First-principles data

| Crystal | Space group | Case | Method | E_surf [J/m²] |
|---|---|---|---|---|
| Pb2HgO2Cl2 | C2/m | (010) surface, 9.7 Å film | PBEsol | 0.36 |